Computed values

Crystal & Space group & System & Theory & Remark & Result \\
\hline
cubic Rb3BiO3 & P2_13, No. 198 & - & r²SCAN & - & powder d 0.10 pm/V; largest d with pump and harmonic polarised alike 0.13 pm/V; refractive index 1.751; Miller ratio 0.011 pm/V \\
cubic K2PbNi(NO2)6 & Fm-3, No. 202 & - & r²SCAN+U and HSE06 & - & static dielectric constant 8.4 \\
monoclinic Cs2SiS3 & C2/m, No. 12 & holes in the valence band & HSE06 + SOC & The holes are so heavy that they may hop rather than move in bands, which the calculation assumes & Seebeck coefficient at 600 K (doping 1e+18 per cm³) 769 μV/K; Seebeck coefficient at 600 K (doping 1e+19 per cm³) 570 μV/K; Seebeck coefficient at 600 K (doping 1e+20 per cm³) 372 μV/K; Seebeck coefficient at 600 K (doping 1e+21 per cm³) 175 μV/K \\
NaReO4 & I41/a & holes & HSE06 + SOC & - & Seebeck coefficient at 900 K (doping 1e+18 per cm³) 887 μV/K; Seebeck coefficient at 900 K (doping 1e+19 per cm³) 688 μV/K; Seebeck coefficient at 900 K (doping 1e+20 per cm³) 490 μV/K; Seebeck coefficient at 900 K (doping 1e+21 per cm³) 296 μV/K \\
tetragonal Ca4P2Te & I-42d, No. 122 & - & r²SCAN & signs depend on the cell's orientation & second-harmonic coefficient (d14) 5.06 pm/V \\
orthorhombic La2SnO2S3 & Pnma, No. 62 & holes in the valence band & r²SCAN + SOC & - & Seebeck coefficient at 600 K (doping 1e+18 per cm³) 648 μV/K; Seebeck coefficient at 600 K (doping 1e+19 per cm³) 451 μV/K; Seebeck coefficient at 600 K (doping 1e+20 per cm³) 268 μV/K; Seebeck coefficient at 600 K (doping 1e+21 per cm³) 130 μV/K \\
rhombohedral CaYAsSe & R3m, No. 160 & - & r²SCAN+rVV10 and r²SCAN & - & strongest Raman line 237 cm-1; strongest Raman line percent of area 64; strongest Raman line efficiency 2600 ×10⁻⁹ per cm per sr; total Raman efficiency 4000 ×10⁻⁹ per cm per sr; mean electronic permittivity 8.28 \\
trigonal PbB2O3F2 & P31m, No. 157 & - & r²SCAN & - & formation energy -2.60 eV/atom \\